Within HSE06 on r2SCAN geometries, an O atom (bonded to 4 In; 3.83 Å from the defect) at an O vacancy holding two H (charge 0; as two H on metals; the missing O was bonded to 3 In and 1 Zn; nearest metals Zn at 2.1 Å, In at 2.2 Å, In at 2.3 Å, In at 2.5 Å and Zn at 3.1 Å) in amorphous indium gallium zinc oxide with an atomic ratio of In:Ga:Zn = 4:2:3 (remark: such values missed their lab check; a learned potential made the glass) is found to have a ¹⁷O QCC (C_Q) of -3.43 MHz.